DFT results

V_O in a-In-Ga-Zn-O (In:Ga:Zn = 4:1:1), number of atoms: 174, sample index: 3
functional: r2SCAN
remark: a learned potential made the glass; not checked against measurements
activation energy for long-range migration out of the deepest trap site, charge +2: 1.17 eV

NH$_2$(ads) → NH(ads) + H(ads) on Al-terminated Al$_3$Ta(110)
functional: rev-vdW-DF2
nitrogen-hydrogen distance in the activated complex (bond being broken): 1.47 angstrom
imaginary frequency of the transition state (magnitude, rigid slab): 1450 cm-1
transition-state net Bader charge of the adsorbate: -1.46 e
zero-point vibrational energy correction to the forward reaction barrier: -0.23 eV

amorphous In-Zn oxide (In:Zn = 2:1), O atom (bonded to 3 In; 3.46 Å from the defect) at interstitial H (charge -1; as H on metal; nearest metals In at 1.8 Å, In at 1.9 Å, Zn at 2.9 Å, In at 3.0 Å and Zn at 3.4 Å)
functional: r2SCAN
remark: not checked against measurements; a learned potential made the glass; usually not the lowest form at this charge; without the cell's charged background, about 0.2 eV higher per unit of positive charge; with the core hole its sign may differ
initial-state O 1s binding energy relative to the average for oxygen in the defect-free film: -0.21 eV
ΔE$_B$(O 1s, initial state) with respect to the same site in the defect-free cell: 0.10 eV

amorphous Al$_2$O$_3$ surface bearing 7.2 OH groups per nm², reaction [CHO2]* + Mo(CO)6 → [CHO2]Mo(CO)5* + CO at a full inhibitor layer of HCOOH (bound by HCOOH + OH* → CHO2* + H2O; 4.5 per nm²), less one molecule per cell,, simulation cell cross-section 1.11 nm²
functional: ωB97M-V//r2SCAN+rVV10
remark: not checked against measurements; an unconfirmed saddle; one patch of a glass that a learned potential made; the slab has a lower form
E$_{TS}$ relative to the separated reactants: 0.65 eV
surface reaction barrier starting from the adsorbed state: 1.39 eV

ferroelectric orthorhombic hafnium(IV) oxide, interstitial Au
functional: HSE06
remark: a lower state may be missing; spin-orbit coupling matters here, and is left out; the carriers may be the host's own; less sure for a partly filled d or f shell; the host's gap may be too narrow; this method missed its lab check
transition level ε(+3/+1) measured from the VBM: 1.68 eV
transition level ε(+3/+1) measured down from the CBM: 4.40 eV
transition level ε(+1/-1) measured from the VBM: 3.50 eV
transition level ε(+1/-1) measured down from the CBM: 2.58 eV

zinc-blende gallium monoarsenide [No. 216], substitutional S on the As site, charge +1, defect conc. 1E20 cm-3, w/o free-carrier scattering
functional: HSE06 (partly with r2SCAN force constants) + T-matrix and Boltzmann transport
remark: the same calculation in r2SCAN missed its lab check on dopants that give free carriers
κ$_{lat}$ at room temperature with the defects modeled as pure mass disorder: 41.8 W/m·K

zinc-blende Si$_{0.5}$Ge$_{0.5}$, substitutional Pd on the Si site, alloy with ordered site occupancy, spin-only moment 1 μ_B at charge state +1, 0 μ_B at charge state 0
functional: HSE06
remark: the same atoms are lower as another defect; the spin is unsure; from an extrapolated curve; such barriers missed their lab check, and real ones can be far lower
classical barrier to hole trapping by the defect in charge state 0, from configuration-coordinate curves: 0.02 eV

cubic Laves phase Al$_2$La, at the r2SCAN equilibrium geometry
functional: PBEsol
Sharvin conductance per unit area through the (001) plane: 0.476 ×10¹⁵ S/m²
Sharvin conductance per unit area through the (110) plane: 0.466 ×10¹⁵ S/m²
Sharvin conductance per unit area through the (111) plane: 0.476 ×10¹⁵ S/m²

orthorhombic Hf$_{0.5}$Zr$_{0.5}$O$_2$ MIM structure (W(001) electrodes, O excess of 6.0 atoms/nm²), O atom (bonded to 1 Al at 1.82 Å, 1 W at 2.13 Å and 1 Zr at 2.18 Å; bonded to the added Al; 2.0 Å into the orthorhombic Hf0.5Zr0.5O2 from the electrode's outer plane that the polarization points towards) at Al on Zr's site (3.1 Å into the orthorhombic Hf0.5Zr0.5O2 from the electrode's outer plane that the polarization points towards) in a stack
functional: PBEsol ΔSCF on r2SCAN geometries
remark: atoms' shifts narrowly missed their lab check; one small model of the interface; the stack has a lower, rebuilt form; the oxide's binding energies are probably too high
XPS binding energy of O 1s with respect to the Fermi level, calibrated to a single experimental line: 530.23 eV

CH2C(CH2)CO adsorbed on Ru(0001)
functional: RPBE//rev-vdW-DF2
remark: the same calculation in rev-vdW-DF2 missed its lab check
formation energy E$_f$ with respect to gaseous CH$_4$, H$_2$O and H$_2$: 5.21 eV

initially clean Cu(111) after adsorption of 13.7 I atoms per nm², removal of one surface atom as Cu(g), 0.66 nm^2 surface supercell
functional: rev-vdW-DF2//r2SCAN+rVV10
remark: not checked against measurements; a rebuilt layer, which a real surface needn't reach; an upper bound; r2SCAN+rVV10's magnetism here may be an artefact
lowest-energy removal cost among the sites examined, any ligands taken off the surface: 3.94 eV

Si(100)-(2×1), with one F on each dimer atom, etch step (*Ge)(*Si)SiF2 + F2(g) → (*Si)SiF3 + *GeF (F2 breaking the Si-Ge back bond; once the site has reacted with 1 F2; Ge in place of one of the site's Si neighbours), 1.18 nm² cell
functional: rev-vdW-DF2//r2SCAN+rVV10
remark: not checked against measurements
ΔE$_{ads}$ before reaction (negative if bound): -0.11 eV
E$_{rxn}$ at the lowest-energy site found, separated reactants → product: -6.84 eV

single HCl molecule on suspended graphene with one H-terminated nanopore (one six-atom ring missing, one H on each of 6 rim atoms)
functional: r2SCAN+rVV10
remark: r2SCAN+rVV10 missed its lab check on the few such cases measured
transition-state energy E$_{TS}$ for crossing the membrane, relative to the free gas: 2.37 eV
adsorption energy at the physisorption minimum (negative for binding): -0.261 eV
ΔE‡ for passage through the sheet from the physisorption well: 2.63 eV

reaction of adsorbed SiH$_4$ with adsorbed F to form adsorbed SiH$_3$ and adsorbed HF on the Si-terminated (111) surface of TiSi$_2$ in the C54 structure
functional: harmonic transition-state theory on r2SCAN+rVV10//rev-vdW-DF2
remark: the same calculation in rev-vdW-DF2 missed its lab check on barriers; a pose with a barely broken bond is lower; the barrier may be far too high, as the path may not begin at the reactant's lowest pose
lg(k$_f$/s⁻¹) at 200 °C, site-normalised, unit coverages: -4.0
lg(k$_f$/s⁻¹) at 300 °C, site-normalised, unit coverages: -1.5
lg(k$_f$/s⁻¹) at 400 °C, site-normalised, unit coverages: 0.2

the reaction CH3OH* → CH3* + OH* on Ir(211)
functional: optB88-vdW//rev-vdW-DF2
remark: not checked against measurements
ΔE$_r$ (each adsorbed species calculated separately): -1.12 eV

ordered Hf$_{0.5}$Zr$_{0.5}$O$_2$ [No. 7], complex formed by substitutional C on the O site and substitutional Al on the Zr site, polar orthorhombic phase, Hf and Zr in alternate (001) planes, charge +3, on the O site with 2 Zr at 2.04 to 2.16 Å and 1 Hf at 2.13 Å, atom: O with 1 C at 1.29 Å, 1 Zr at 2.17 Å and 1 Hf at 2.46 Å, 1.3 Å from the defect
functional: r2SCAN ΔSCF
remark: such values missed their lab check
O 1s BE shift referenced to the same crystallographic site in the pristine host: 3.25 eV
ΔE$_B$(O 1s) relative to the perfect-crystal O site average: 3.03 eV
initial-state O 1s binding-energy shift with respect to the corresponding site in the pristine crystal: 2.77 eV
screening contribution to the O 1s binding-energy shift with respect to the corresponding site in the pristine crystal: 0.48 eV

Be/O co-substituted wurtzite AlN (4.17% of cation sites Be, 4.17% of anion sites O), fully relaxed, single Al$_{46}$Be$_2$N$_{46}$O$_2$ SQS
functional: LDA
static dielectric constant perpendicular to c at fixed strain: 8.16
κ$_{33}$ (static, fixed strain): 9.52

bcc wolfram, Ag on a lattice site
functional: PBEsol
remark: this method missed its lab check
triply degenerate eigenvalue of the elastic dipole tensor (> 0 for dilatation of the crystal): 1.8 eV

1 ML H(fcc)/Co(0001), reaction aniline → C6H6N* + H* (by C-H scission), A = 0.84 nm², P = 10 Pa
functional: transition-state theory on optB88-vdW//r2SCAN+rVV10
remark: r2SCAN+rVV10 missed its lab check on sticking probabilities; assumes that the H is carried off; with estimated vibrations
base-10 logarithm of the per-site net rate in s⁻¹ at 150 °C, assuming no competing reactions: -20.8
base-10 logarithm of the per-site net rate in s⁻¹ at 250 °C, assuming no competing reactions: -17.0
base-10 logarithm of the per-site net rate in s⁻¹ at 350 °C, assuming no competing reactions: -14.4
base-10 logarithm of the per-site net rate in s⁻¹ at 450 °C, assuming no competing reactions: -12.5

dissociative electron attachment to gas-phase SnClBr yielding SnBr⁻ + Cl
functional: ωB97M-V//ωB97X-D3(BJ)
remark: not checked against measurements
E$_{th}$ (thermochemical, 0 K): 2.50 eV

OH_Se substitutional complex in monolayer 1T-PtSe$_2$ without substrate
functional: dielectric-dependent range-separated hybrid r2SCAN
upper end of the range of stable charges: 1 e
minimum stable charge state: -1 e

Mo(110) + 0.5 ML O (2×1, 3-fold hollow) + 3.6 F(ads) per nm², reaction 1/2 F2(g) → F(surface), 1.12 nm^2 surface supercell
functional: r2SCAN+rVV10
remark: this method missed its lab check
mean energy change of the reaction on going from zero to this coverage: -4.10 eV

InGaZnO$_4$ in a low-density amorphous state at 5.24 g/cm³, 24 Zn atoms, defect-free, melt-quenched sample 5
functional: r2SCAN
remark: not checked against measurements; a learned potential made the glass
initial-state contribution to the zinc 1s binding-energy shift, averaged over the 18 atoms bonded to 4 O and referenced to the average of all zinc atoms: -0.11 eV
initial-state contribution to the zinc 1s binding-energy shift, averaged over the 4 atoms bonded to 5 O and referenced to the average of all zinc atoms: 0.09 eV

neutral Na atom interacting with a neutral P atom in vacuum, lowest-lying state found, measured from the free-atom dissociation limit
functional: scalar-relativistic ωB97M-V
remark: not checked against measurements
interaction energy ΔE$_{int}$ at 0.1 Å: 12197.3 eV
interaction energy ΔE$_{int}$ at 0.125 Å: 8565.1 eV
interaction energy ΔE$_{int}$ at 0.15 Å: 6323.0 eV
interaction energy ΔE$_{int}$ at 0.2 Å: 3741.9 eV
interaction energy ΔE$_{int}$ at 0.25 Å: 2358.5 eV
interaction energy ΔE$_{int}$ at 0.3 Å: 1564.7 eV

gas-phase dissociation Zr(iPr)Cl3⁻ → Zr(iPr)Cl2⁻ (rearranged) + Cl
functional: ωB97M-V//ωB97X-D3(BJ)
remark: not checked against measurements; a ground state's spin is unsure; spin-contaminated
ΔE of dissociation at 0 K: 5.37 eV

five-coordinate site of α-AlF$_3$(01$\bar{1}$2), reaction Al(NMe2)* + 2 F* → Al vacancy + AlF2(NMe2)(g) at a top Al atom (originally bonded to 5 F), 1.92 nm^2 surface supercell
functional: r2SCAN+rVV10
remark: not checked against measurements; a state may be metastable
energy change on desorption of the etch product: 5.37 eV

H-decorated O vacancy near the interface of amorphous HfO$_2$ on amorphous In$_3$GaZn$_2$O$_8$, a-HfO$_2$ side of interface 1, d = 0.1 Å
functional: TASK
remark: one site in one model; the glass itself may hold the carrier; the passivant doesn't stay bonded at the defect; includes a wider rearrangement of the stack; the same calculation in HSE06 missed its lab check
(+3/+1) charge transition level above the a-In$_3$GaZn$_2$O$_8$ VBM: 2.06 eV

germanium [No. 227], PKA on the Ge sublattice, 4-fold coordinated by Ge, 144 atoms in the cell, 0 K, knock-on direction ≈3° from [$\bar{1}$$\bar{1}$$\bar{1}$] and 69° from an outward bond vector, Ge atom 4.2 Å ahead and 2.1 Å off that line, one run with recoil energy 9.95 eV
functional: r2SCAN molecular dynamics
final N$_{vac}$(Ge): 1
final count of defect atoms (interstitials + shifted atoms + antisites): 1
number of atoms relocated to another lattice site of their own species: 0.00
final displacement of the primary knock-on atom: 4.8 angstrom

splitting of chemisorbed or physisorbed Al(CH$_3$)$_3$I into Al(CH$_3$)$_2$I* + CH$_3$* on aluminum-terminated θ-CuAl$_2$(001)
functional: r2SCAN+rVV10//rev-vdW-DF2
remark: the same calculation in rev-vdW-DF2 missed its lab check
energy barrier for the surface reaction from the adsorbed initial state: 0.45 eV

one hydrogen atom introduced into the amorphous TaN structure, one structural model, bottleneck (highest saddle) of the easiest percolating pathway, distances to Ta: 1.82, 1.83, 1.85 Å
functional: r2SCAN
remark: a learned potential made the glass
atoms-in-molecules (AIM) net charge on the H atom: -0.70 e
approximate volume change per added H atom: 1.7 Å3
maximum atomic displacement in the host (occurring for Ta): 0.53 angstrom

dissociative electron attachment to gas-phase OsF$_4$ yielding OsF$_3$⁻ + F
functional: ωB97M-V//ωB97X-D3(BJ)
remark: not checked against measurements; a ground state's spin is unsure
E$_{th}$ (thermochemical, 0 K): 1.57 eV

R3m InGaZnO$_4$ with Sb substituted for 6.25% of the Ga atoms (7.7×10²⁰ cm⁻³), crystal with separate Ga and Zn layers, neutral dopants in a periodic supercell, undoped r2SCAN lattice parameters, without SOC
functional: TASK on r2SCAN geometries
remark: not checked against measurements; one dopant per cell can't show mixed charge states
number of free carriers per dopant atom in the host bands: 0.00